Computed values

1. orthorhombic KCN (Pmmn): r²SCAN static dielectric constant 4; vs measured: KCN (Fm-3m): static permittivity 6.15 (298 K, at 2 MHz)
2. rhombohedral Cu3VS3Se (R3m): r²SCAN static dielectric constant 7
3. monoclinic MgWO4, +1.6% biaxial strain parallel to (001): r²SCAN static dielectric constant 14; vs measured: unstrained MgWO4 (P2/c): static permittivity 18 (298 K, eps11 component, 5-500 kHz)
4. orthorhombic LaAuOS (Cmme): PBEsol (remark: doubtful) static dielectric constant 20
5. monoclinic Cd2ZnSeTe2 (Cm): PBEsol (remark: doubtful) static dielectric constant 12
6. tetragonal CaPb2SnTe4 (P4/mmm), -1.2% biaxial strain parallel to (001): PBEsol (remark: doubtful) static dielectric constant 116
7. orthorhombic IrInS (Pmn2_1): PBEsol (remark: doubtful) static dielectric constant 32
8. GaAlSb2 (Pmm2): PBEsol (remark: doubtful) static dielectric constant 16
9. trigonal As2O3 (P31c): r²SCAN static dielectric constant 8; vs measured: As2O3 (senarmontite type, Fd-3m): static permittivity 3.3
10. monoclinic Sr4SnPbO8 (C2/m), keeping the Sr4TiSnO8 lattice: PBEsol static dielectric constant 23
11. monoclinic CsKAgSb (P2_1/m): PBEsol (remark: doubtful) static dielectric constant 12
12. orthorhombic CaO2 (Pna2_1), -1% biaxial strain parallel to (001): PBEsol static dielectric constant 9